DFT results

- thermal ALD of Ir on Ir(111) using Ir(EtCp)(CHD) and HCOOH, doses: 10 Pa for 2 s then 100 Pa for 10 s, with 5 s purges, chd: 1,3-cyclohexadiene: a mean-field microkinetic model on rev-vdW-DF2 (worse than guessing on published processes) (remark: this model missed its lab check; the model has no sink for the precursor's carbon, so any that stays limits growth; self-limited growth, with solid C favoured) net number of Ir atoms deposited per unit area per cycle at 400 °C 1.1 atoms/nm²
- thermal ALD of IrSi on Si-terminated IrSi(011) (axes b < a < c) from Ir(acac)(CO)2, then SiH3CH3, doses: 10 Pa for 2 s then 100 Pa for 10 s, with 5 s purges, acac: acetylacetonate: a mean-field microkinetic model on RPBE//rev-vdW-DF2 (worse than guessing on published processes) (remark: this model missed its lab check; growth from the precursor alone may be false; the precursor already loosens a ligand as it lands; the model has no sink for the precursor's carbon, so any that stays limits growth; saturation is unsure, as dense layers rebuild the surface; no growth of IrSi, with solid SiO2 favoured; that may be false, as this functional puts deposition too far uphill) net number of Ir atoms deposited per unit area per cycle at 100 °C 0.00 atoms/nm², net number of Si atoms deposited per unit area per cycle at 100 °C 0.00 atoms/nm²